DFT results

LiCs₂HSe [Amm2]
functional: r2SCAN+rVV10
average volume per atom: 31.7 Å³ per atom

Ba3PbFe2O9 [P-3m1]
functional: r2SCAN+U
average volume per atom: 13.4 Å³ per atom

Pt₄Ti₃ [R3̄]
functional: r2SCAN
average volume per atom: 15.7 Å³ per atom

MgBi₂O₅ [P2₁/c]
functional: r2SCAN
average volume per atom: 14.6 Å³ per atom

PdTeO3 [C2/m]
functional: r2SCAN+rVV10
average volume per atom: 13.4 Å³ per atom

Na₂HfP₂O₈ [P3̄]
functional: r2SCAN
average volume per atom: 13.9 Å³ per atom

Ti₂CrNaO₆ [C2/c]
functional: r2SCAN+U
average volume per atom: 12.3 Å³ per atom

C₁₂H₁₄Cl₂N₂OSZn [P1̄]
functional: r2SCAN+rVV10
average volume per atom: 10.7 Å³ per atom